Simulation summary

When the loosely packed step along the [1-100] direction on the (0001) facet of Ti (P63/mmc, #194) (stepped (11-27) face without reconstruction, monolayer steps, 5.1 Å terrace width, two alternating steps averaged, mean of the 10-coordinate Ti atoms counting bonds up to 3.41 Å) is calculated with PBEsol, the outward relaxation perpendicular to the vicinal surface relative to the bulk-terminated position is -0.14 Å, the average relative bond-length change Δd/d_bulk is -0.8 % and the mean energy of the filled d states (EF set to zero) is -1.13 eV.
We ran r2SCAN on the Ru(11-22) surface (P63/mmc, #194) (16.0 Å thick slab, relaxed (1×1) surface cell, cleaved between planes 1.14 Å apart, topmost Ru atom) and found that its outward relaxation relative to the bulk-terminated position is -0.14 Å, its displacement parallel to the surface from the ideal bulk site is 0.03 Å, its Bader effective charge Q is -0.06 e and its nearest-neighbor Ru-Ru distance is 2.516 Å.
We ran r2SCAN on the LiTaO3(10-11) surface (R3c, #161) (LiNbO3-structured 16.9 Å slab with O at both surfaces, cut along a corrugated surface whose sides interlock by 0.60 Å, relaxed in a 1×1 cell, for the O atom 0.15 Å below the outermost atom on one face) (remark: may depend on the slab's thickness; the slab may have begun to change phase, so it may depend on the thickness) and found that its outward relaxation relative to the bulk-terminated position is 0.12 Å, its displacement parallel to the surface from the ideal bulk site is 0.59 Å, its Bader effective charge Q is -1.24 e and its shortest O-Li interatomic distance is 1.793 Å.
When the C(311) surface (Fd-3m, #227) (18.2 Å thick slab, relaxed (1×1) surface cell, cleaved between planes 0.80 Å apart, topmost C atom) is calculated with r2SCAN, the outward relaxation relative to the bulk-terminated position is -0.11 Å, the displacement parallel to the surface from the ideal bulk site is 0.11 Å, the Bader effective charge Q is 0.00 e and the nearest-neighbor C-C distance is 1.341 Å.
We ran PBEsol on the [011]-oriented step edge on the (100) face of Ni (Fm-3m, #225) (7-fold coordinated Ni atom (neighbors within 2.94 Å) on the stepped (5 -1 1) surface with 6.1 Å wide terraces and unreconstructed single-layer steps) and found that its outward relaxation perpendicular to the vicinal surface relative to the bulk-terminated position is -0.11 Å, its average relative bond-length change Δd/d_bulk is -1.9 %, its mean energy of the filled d states (EF set to zero) is -1.68 eV and its site-resolved magnetic moment is 0.74 Bohr magnetons.
We ran r2SCAN on the GeO2(100) surface (P42/mnm, #136) (structure type: rutile, slab thickness: 17.7 Å, surface cell: 1×1 (relaxed), atomic plane spacing at cut: 0.50 Å, termination: O (both sides), atom: outermost O) and found that its outward relaxation relative to the bulk-terminated position is 0.11 Å, its displacement parallel to the surface from the ideal bulk site is 0.25 Å, its Bader effective charge Q is -1.16 e and its shortest O-Ge interatomic distance is 1.814 Å.
We ran PBEsol on a kink in the [1-11]-directed step bounding the (110) terrace of RuAl (Pm-3m, #221) (unreconstructed stepped (10 7 -2) surface, kink–kink distance 12.0 Å, terrace width 8.9 Å, kink deficient in aluminum by 0.5 atoms with respect to bulk and terrace stoichiometry, mean of the Al atoms having 8 neighbours inside 3.09 Å) and found that its outward relaxation perpendicular to the vicinal surface relative to the bulk-terminated position is -0.08 Å and its average relative bond-length change Δd/d_bulk is -0.8 %.
When the AlSb(110) surface (F-43m, #216) (outermost Sb atom of a relaxed 1×1 slab, Al–Sb-terminated on both sides, thickness 19.7 Å, interlayer spacing 2.18 Å at the cleavage plane) is calculated with r2SCAN, the outward relaxation relative to the bulk-terminated position is 0.25 Å, the displacement parallel to the surface from the ideal bulk site is 0.19 Å, the Bader effective charge Q is -1.50 e and the shortest Sb-Al interatomic distance is 2.645 Å.
When the Ir3Ta(100) surface (Pm-3m, #221) (L12, 15.6-Å slab in a relaxed 1×1 cell, separated between planes 1.95 Å apart, one side with Ir and Ta on top and the other with only Ir, for the Ir site 1.86 Å under the outermost atom on the Ir-only side) is calculated with r2SCAN, the outward relaxation relative to the bulk-terminated position is -0.03 Å, the displacement parallel to the surface from the ideal bulk site is 0.00 Å, the Bader effective charge Q is -0.43 e and the nearest-neighbor Ir-Ir distance is 2.693 Å.
We ran r2SCAN+rVV10 on the HfSe2(0001) surface (P-3m1, #164) (1T, slab thickness 18.6 Å, relaxed in 1×1, interplanar spacing at the cut 3.10 Å, Se outermost on both surfaces, for Hf lying 1.56 Å under the outermost atom) and found that its outward relaxation relative to the bulk-terminated position is 0.00 Å, its displacement parallel to the surface from the ideal bulk site is 0.00 Å, its Bader effective charge Q is 2.03 e and its shortest Hf-Se interatomic distance is 2.667 Å.
We ran PBEsol on the [001]-oriented step edge on the (110) face of Ir (Fm-3m, #225) (unreconstructed monolayer-high step modeled by a (320) vicinal slab with 6.8 Å terraces, site-averaged over Ir having 11 neighbors within a radius of 3.25 Å) and found that its outward relaxation perpendicular to the vicinal surface relative to the bulk-terminated position is 0.04 Å, its average relative bond-length change Δd/d_bulk is -0.6 % and its mean energy of the filled d states (EF set to zero) is -3.71 eV.
When a kink in the close-packed type-B ledge, whose riser is a triangular microfacet, on the (111) surface of Pt (Fm-3m, #225) (10-fold coordinated Pt site (neighbors within 3.32 Å) on vicinal (9 11 5) with 8.0 Å wide terraces and a kink–kink distance of 6.9 Å, no reconstruction) is calculated with PBEsol, the outward relaxation perpendicular to the vicinal surface relative to the bulk-terminated position is 0.17 Å, the average relative bond-length change Δd/d_bulk is 0.4 % and the mean energy of the filled d states (EF set to zero) is -2.91 eV.